| Formula | Symmetry | Case | Functional | Wavenumber of the lowest-lying optical phonon at the Brillouin zone centre (negative if imaginary) [1/cm] |
|---|---|---|---|---|
| Be2Pb2P3Sb | C2 | on the lattice of Be2Sn2P3Sb | r2SCAN | 61.01 |
| Ni4AuSn3 | P4/mmm | - | SevenNet-l3i5 (machine-learned potential) | -50.39 |
| BaMgGaSn2 | I-4m2 | - | PBEsol | 42.09 |
| WRuIr2 | I-4m2 | on the lattice of WRuNi2 | PET-OMat-S (machine-learned potential) | 168.8 |